DFT results

K6 Pd1 Sn2 (R-3m, No. 166), (01-18) facet
functional: r2SCAN
remark: perhaps lowered by a distortion
E_surf: 0.29 J m⁻²

Ag1 B1 Hg2 S4 (I-42m, No. 121), (110) facet
functional: r2SCAN
E_surf: 0.28 J m⁻²

Ce1 Co1 Ga1 (C2/m, No. 12), (100) facet, non-spin-polarized
functional: r2SCAN
E_surf: 1.02 J m⁻²

S6 Sc1 Ta2 (C2/m, No. 12), (20-1) facet
functional: r2SCAN+D4
E_surf: 0.14 J m⁻²

Cu2 O7 Sr4 (P2_1/c, No. 14), (100) facet
functional: r2SCAN
E_surf: 0.66 J m⁻²

Sc5 Se2 (C2/c, No. 15), (201) facet
functional: r2SCAN
E_surf: 1.10 J m⁻²

Bi3 O7 Pb1 (C222_1, No. 20), (110) facet
functional: r2SCAN
remark: perhaps lowered by a distortion
E_surf: 0.39 J m⁻²

Bi17 Fe1 O36 Y6 (P1, No. 1), (1-10) facet
functional: r2SCAN
E_surf: 0.43 J m⁻²

Sc5Si3 (P63/mcm), (11-22) surface
functional: r2SCAN
E_surf: 1.50 J m⁻²

Ta1 W4 (I4/m, No. 87), (312) facet
functional: r2SCAN
E_surf: 3.68 J m⁻²

In1 La2 Te1 (Cmcm, No. 63), (010) facet
functional: r2SCAN+rVV10
E_surf: 0.57 J m⁻²

Nb2 O11 Sr6 (P1, No. 1), (011) facet
functional: r2SCAN
E_surf: 1.02 J m⁻²